formula  symmetry  system  theory  result
C10H2Cl2O2S2  P21/c  at 2 GPa  optB86b-vdW  calculated smallest direct gap 0.508 eV
Ba₂SrCaTe₄  P2/m  -  DFT-r2SCAN  heat of formation -2.0 eV atom⁻¹
MoInO₄  P3̄m1  -  DFT-HSE06  average volume per atom 19 Å³/atom
bismuth selenobromide  P2₁/m  -  rev-vdW-DF2  median of the optical transition energies 3.650 eV
BaSrSn₂H₁₂  R3̄m  -  DFT-PBEsol  theoretical density 4.143 g cm⁻³; average nearest-neighbor distance ⟨d_NN⟩ 1.954 Å; unit cell dimension a 7.001 Å; c 13.44 Å; average distance from the H site to the atoms in its nearest-neighbour shell 1.867 Å
Pd₃Co₇  C2/m  -  EAM (force field)  average volume per atom 12 Å³/atom
1T''-VTe2  C2/m  -  BEEF-vdW  average volume per atom 26 Å³/atom
Cr5Ir  P4/mmm  on the lattice of Co5Ir  DFT-r2SCAN  electronic density of states near the Fermi level (within about 0.2 eV) 1.139 states/eV per atom